Task: estimate the r2SCAN result for ScPt9Al2 (space group P4/mmm).
Answer: real permittivity ε′ at 633 nm 17 and imaginary dielectric function ε_2(633 nm) 30

Q: What does r2SCAN give for Ca2Ni4GaGe3 (space group P-4m2)?
A: The real permittivity ε′ at 633 nm is -8.6 and the imaginary dielectric function ε_2(633 nm) is 14.

Task: estimate the r2SCAN result for YAu8Zn2 (space group C2/m).
Answer: real permittivity ε′ at 633 nm -17 and imaginary dielectric function ε_2(633 nm) 23

Q: What does r²SCAN+rVV10 give for Y6Sb2PTe3 (space group C2/m, No. 12)?
A: The real permittivity ε′ at 633 nm is 6.5 and the imaginary dielectric function ε_2(633 nm) is 5.0.

Q: What does r2SCAN give for AuNiSr2 (space group Amm2, No. 38)?
A: The real permittivity ε′ at 633 nm is -0.99 and the imaginary dielectric function ε_2(633 nm) is 15.

Q: What does r²SCAN+rVV10 give for NbRbSe3 (space group Cmc21, No. 36)?
A: The real permittivity ε′ at 633 nm is 8.7 and the imaginary dielectric function ε_2(633 nm) is 10.

Q: What does r2SCAN give for Al4Cu9La (space group I4/mcm, No. 140)?
A: The real permittivity ε′ at 633 nm is -6.6 and the imaginary dielectric function ε_2(633 nm) is 16.

Task: estimate the r2SCAN result for Ti4AsN3 (space group P63/mmc, No. 194).
Answer: real permittivity ε′ at 633 nm -14 and imaginary dielectric function ε_2(633 nm) 19

Task: estimate the r2SCAN result for GaRhCu2 (space group F-43m, No. 216).
Answer: real permittivity ε′ at 633 nm -8.2 and imaginary dielectric function ε_2(633 nm) 14

Task: estimate the r2SCAN result for NiSi2P3 (space group Imm2, No. 44).
Answer: real permittivity ε′ at 633 nm 17 and imaginary dielectric function ε_2(633 nm) 4.6

Task: estimate the r2SCAN result for AuCo3Si6 (space group R-3m, No. 166).
Answer: real permittivity ε′ at 633 nm 2.0 and imaginary dielectric function ε_2(633 nm) 11

Q: What does r2SCAN give for AuCoFe2N (space group P4/mmm, No. 123)?
A: The real permittivity ε′ at 633 nm is 2.0 and the imaginary dielectric function ε_2(633 nm) is 17.

Q: What does r2SCAN give for Sc2ZrS (space group R3m)?
A: The real permittivity ε′ at 633 nm is -0.33 and the imaginary dielectric function ε_2(633 nm) is 17.

Task: estimate the r2SCAN result for Ti4ZnGeN2 (space group P-6m2).
Answer: real permittivity ε′ at 633 nm -0.93 and imaginary dielectric function ε_2(633 nm) 18

Q: What does r2SCAN give for Zn3Pt12Ti (space group P4/mmm, No. 123)?
A: The real permittivity ε′ at 633 nm is -6.3 and the imaginary dielectric function ε_2(633 nm) is 39.

Q: What does r2SCAN give for AuPt2Rh (space group P4/mmm, No. 123)?
A: The real permittivity ε′ at 633 nm is -19 and the imaginary dielectric function ε_2(633 nm) is 25.